DFT results

ωB97M-V//ωB97X-D3(BJ) run on product complex of the gas-phase protolysis Cu(hfac)(vtms) + HI → Cu(vtms)I + Hhfac, singlet; Hhfac: hexafluoroacetylacetone (enol), hfac: hexafluoroacetylacetonate, vtms: vinyltrimethylsilane, SiC5H12 (remark: not checked against measurements) finished: H(298 K) − ΣH(free reactants, 298 K) = -40.9 kJ mol⁻¹
r2SCAN-D4//ωB97X-D3(BJ) run on gas-phase ReF₆···Al(CH₃)₂Cl adduct formed prior to ligand exchange to ReClF₅ and Al(CH₃)₂F, spin doublet (remark: not checked against measurements; strong spin-orbit coupling is left out) finished: H(298 K) − ΣH(free reactants, 298 K) = -37.6 kJ mol⁻¹
ωB97M-V//ωB97X-D3(BJ) run on the reactant complex of the gas-phase ligand exchange RhCl3 + GeH4 → RhHCl2 + GeH3Cl, singlet (remark: not checked against measurements; a ground state's spin is unsure) finished: H(298 K) − ΣH(free reactants, 298 K) = -54.8 kJ mol⁻¹
r2SCAN-D4//ωB97X-D3(BJ) run on post-reaction complex of the ligand exchange Hf(CH₃O)₄ + SiH₂Cl₂ → Hf(CH₃O)₃Cl + SiH₂ClOCH₃ in the gas phase, multiplicity = 1 (remark: not checked against measurements) finished: H(298 K) − ΣH(free reactants, 298 K) = -127.1 kJ mol⁻¹